formula & system & theory & length of the reacting C–H bond in the transition-state structure [Å] & length of the reacting H–Ru bond in the transition-state structure [Å] & length of the reacting C–Ru bond in the transition-state structure [Å] \\
\hline
bare Ru(0001) & reaction Hf(NMe2)4 → C8H23HfN4* + H* (by C-H scission; Hf(NMe2)4 = tetrakis(dimethylamido)hafnium) at a full inhibitor layer of benzotriazole (bound by benzotriazole → C6H5N3*; 1.9 per nm²), 1.57 nm² cell & r²SCAN+rVV10 & 1.58 & 1.71 & 2.44 \\